DFT results

Within PBEsol+SOC, MgCrTeO₆ in No. 149 (remark: doubtful) is found to have a density of states N(E) averaged over approximately EF ± 0.2 eV of 0.705 states/eV per atom and a maximum site-projected spin moment of 0.001 μ_B.

Cd2Mg2S3Te in R3m was studied in PET-OMAD-S+D3(BJ) (machine-learned potential), where its stiffness matrix element C44 equals 13.98 GPa, its Poisson's ratio from the Hill-averaged bulk and shear moduli equals 0.373, its longitudinal wave velocity of the polycrystalline aggregate equals 4.229 km/s, its S-wave velocity of the polycrystalline material equals 1.901 km/s and its Debye temperature derived from elastic moduli equals 218.5 K.

Within HSE06, Cs₂GeCl₅I in No. 107 (+1.5% (110) biaxial strain, out-of-plane dimension fixed) is found to have a calculated minimum vertical band gap of 2.259 eV.

BaSrPb in No. 216 was studied in PBEsol, where its longitudinal wave velocity of the polycrystalline aggregate equals 2.645 km/s, its S-wave velocity of the polycrystalline material equals 1.440 km/s and its Debye temperature derived from elastic moduli equals 133.7 K.